{"formula": "TaRu3Al2", "sg": "Cmmm", "xc": "r2SCAN+SOC", "formation energy [eV per atom]": -0.8}
{"formula": "ZrTi2ZnIn2", "sg": "I4/mmm", "xc": "r2SCAN+SOC", "formation energy [eV per atom]": -0.3}
{"formula": "TaTi5C3", "sg": "P31m", "xc": "LDA", "remark": "doubtful: it includes the strain energy of another functional's geometry", "formation energy [eV per atom]": -0.7}
{"formula": "BaB2HfO6", "sg": "R-3c", "xc": "PBEsol", "formation energy [eV per atom]": -3.0}
{"formula": "InTaO4", "sg": "C2/m", "xc": "PBEsol", "formation energy [eV per atom]": -2.4}
{"formula": "NbMoCuAl5", "sg": "Pmm2", "xc": "LDA", "remark": "doubtful: it includes the strain energy of another functional's geometry", "formation energy [eV per atom]": -0.3}
{"formula": "Y2PdAg", "sg": "P4/mmm", "xc": "PBEsol", "formation energy [eV per atom]": -0.6}
{"formula": "Mo2PtCo", "sg": "Pmm2", "xc": "RPA@r2SCAN", "formation energy [eV per atom]": -0.1}